Calculated properties

r²SCAN+rVV10 predicts that C$_{18}$H$_{13}$NO in C2/c, no. 15 has a formation energy of -0.01 eV per atom.
r2SCAN predicts that BaSn$_2$F$_{10}$ in C2/c, no. 15 has a band-gap shift per unit pressure of -10.4 meV/GPa, a computed band gap volume deformation potential of 0.35 eV, a computed rate of change of the minimum vertical gap with the natural logarithm of volume of 0.35 eV and a hydrostatic bulk modulus of 33.4 GPa.
r²SCAN+U gives Ca3YV4O12 in Pm a modulus of rigidity of 104 GPa, a Young's modulus (Y) of 265 GPa, a Poisson coefficient of 0.27, a density ρ of 4.63 g/cm3, a hydrostatic bulk modulus of 194 GPa and a universal elastic anisotropy index of 0.10.
r2SCAN gives Sc$_6$GaAs$_2$S$_3$ in C2/m, no. 12 a mean Sc Bader volume of 11.1 Å3, a mean Ga Bader volume of 28.7 Å3, a mean As Bader volume of 28.8 Å3 and a mean S Bader volume of 26.0 Å3.